Calculated properties

N vacancy in a TiN(001)/monoclinic HfO2(010)/TiN(001) stack, site in the electrode's interface layer (interface 1), CN(Ti) = 5, 9.4×10¹³ cm⁻²; r2SCAN meta-GGA (remark: one site in one model; not checked against measurements); defect formation energy for electrons exchanged with the electrode Fermi level, with respect to N2 molecules 3.16 eV